Cu₃SbTeSe₃ (Cm) by SG4 (remark: doubtful: it includes the strain energy of another functional's geometry) → energy of mixing from Cu3SbSe4 and Cu3SbTe4 in the I-42m structure 7.215 meV/atom